- Zn₆SeSTe₄ (space group #23): RS-DDH calculated smallest direct gap 1.070 eV
- AuPt (space group #166): LDA density of states within about 0.2 eV of the Fermi level 0.597 states/eV per atom, mean Fermi velocity 6.362 10⁵ m/s